Compound & Case & Method & Vacuum work function [eV] \\
\hline
TiAg$_2$Al & (110) surface slab, ≈8-Å-thick layer & WC & 4.26 \\